DFT results

formula; symmetry; system; theory; surface energy per unit area [J/m^2]
(100) Ga5Co2Hf surface; I4/mmm, no. 139; 9.8 Å thin film; MACE-MPA-0 (machine-learned potential); 1.41